## tantalum carbide (Fm-3m, no. 225), isolated 2.23 nm thick (100) slab, 10-atomic-layer film with current flowing along [011] at 300 K
PBEsol + non-self-consistent spin-orbit coupling on rescaled r²SCAN geometries results
remark: not checked against measurements
ballistic conductance per unit width for a Fermi level shift of -0.2 eV: 26.3 G₀/nm
ballistic conductance per unit width for a Fermi level shift of -0.1 eV: 26.9 G₀/nm
ballistic conductance per unit width for a Fermi level shift of +0.1 eV: 29.4 G₀/nm
ballistic conductance per unit width for a Fermi level shift of +0.2 eV: 33.4 G₀/nm

## diplatinum silicide (I4/mmm, no. 139), isolated 1.22 nm thick (112) slab, 6-atomic-layer film with current flowing along [11-1] at 300 K
r2SCAN results
remark: not checked against measurements
ballistic conductance per unit width for a Fermi level shift of -0.2 eV: 9.18 G₀/nm
ballistic conductance per unit width for a Fermi level shift of -0.1 eV: 8.79 G₀/nm
ballistic conductance per unit width for a Fermi level shift of +0.1 eV: 7.91 G₀/nm
ballistic conductance per unit width for a Fermi level shift of +0.2 eV: 9.92 G₀/nm

## silver (Fm-3m, no. 225), isolated 1.19 nm thick (111) slab, slab of 5 atomic layers, ordered F adlayer (6.9 atoms/nm²) on the top surface, 300 K, transport along [10-1]
PBEsol on rescaled r²SCAN geometries results
remark: not checked against measurements
ballistic conductance per unit width for a Fermi level shift of -0.2 eV: 10.1 G₀/nm
ballistic conductance per unit width for a Fermi level shift of -0.1 eV: 9.81 G₀/nm
ballistic conductance per unit width for a Fermi level shift of +0.1 eV: 9.51 G₀/nm
ballistic conductance per unit width for a Fermi level shift of +0.2 eV: 9.88 G₀/nm

## Al3 Hf1 (I4/mmm, no. 139), isolated 0.7 nm thick (112) slab, D0₂₂ (tI8) phase, 3-atomic-layer film, temperature 300 K, current flowing along [11-1]
RPBE on rescaled r²SCAN geometries results
remark: not checked against measurements
ballistic conductance per unit width for a Fermi level shift of -0.2 eV: 4.21 G₀/nm
ballistic conductance per unit width for a Fermi level shift of -0.1 eV: 4.28 G₀/nm
ballistic conductance per unit width for a Fermi level shift of +0.1 eV: 3.98 G₀/nm
ballistic conductance per unit width for a Fermi level shift of +0.2 eV: 4.54 G₀/nm

## hafnium disilicide (Cmcm, no. 63), isolated 3.89 nm thick (010) slab, [100] transport at 300 K, 26 atomic layers, two Si-terminated surfaces with an as-cut outer Si–Hf interlayer distance of 2.10 Å
PBEsol + non-self-consistent spin-orbit coupling on rescaled r²SCAN geometries results
remark: not checked against measurements
ballistic conductance per unit width for a Fermi level shift of -0.2 eV: 17.0 G₀/nm
ballistic conductance per unit width for a Fermi level shift of -0.1 eV: 16.7 G₀/nm
ballistic conductance per unit width for a Fermi level shift of +0.1 eV: 17.6 G₀/nm
ballistic conductance per unit width for a Fermi level shift of +0.2 eV: 19.8 G₀/nm